Simulation summary

Crystal  Space group  Case  Method  Result  expt.
Rh3Ni3Cu  Cm  -  SevenNet-l3i5 (machine-learned potential)  lowest optical phonon at the zone centre (negative if imaginary) 81.19 cm⁻¹  -
C2H6Br2SSe  P21/c  at 1.5 GPa  rVV10  lowest optical phonon at the zone centre (negative if imaginary) 20.74 cm⁻¹  -
B2Al4N5As  P3m1  -  PET-OMat-S (machine-learned potential)  lowest optical phonon at the zone centre (negative if imaginary) 51.64 cm⁻¹  -
H-type La2Si2O7  -  -0.8% axial strain in the [010] direction  r2SCAN meta-GGA  lowest optical phonon at the zone centre (negative if imaginary) 51.46 cm⁻¹; mean electronic relative permittivity 3.466; long-wavelength refractive index (mean over directions) 1.862  unstrained La2Si2O7 (phase not stated): refractive index = 1.752 (at 589 nm, least principal value)
ZrGa2F8  #12  -  PET-MAD-S 1.6 (machine-learned potential)  lowest optical phonon at the zone centre (negative if imaginary) 51.89 cm⁻¹  -
SrZnAsH  #166  -  MACE-MPA-0 (machine-learned potential)  lowest optical phonon at the zone centre (negative if imaginary) 72.48 cm⁻¹  -
Ca2BiI  R-3m  -  MACE-MPA-0 (machine-learned potential)  lowest optical phonon at the zone centre (negative if imaginary) 12.58 cm⁻¹  -
ScGaO3  #148  cell parameters taken from ScAlO3  GGA-PBEsol  lowest optical phonon at the zone centre (negative if imaginary) 189.1 cm⁻¹; mean electronic relative permittivity 4.569; long-wavelength refractive index (mean over directions) 2.138; birefringence (extraordinary less ordinary index) -0.176  -